Simulation summary

[HSE06 on r2SCAN geometries] InGaZnO4 (amorphous), O atom (bonded to 1 In, 1 Ga and 1 Zn; 3.03 Å from the defect) at an O vacancy holding one H (charge +1; as H on metal; the missing O was bonded to 1 In and 3 Zn; nearest metals Zn at 1.9 Å, Zn at 2.0 Å, In at 2.0 Å, Zn at 2.8 Å and Zn at 3.3 Å) (remark: such values missed their lab check; a learned potential made the glass; includes a lasting rearrangement of the glass): quadrupole coupling C_Q of ¹⁷O = 4.47 MHz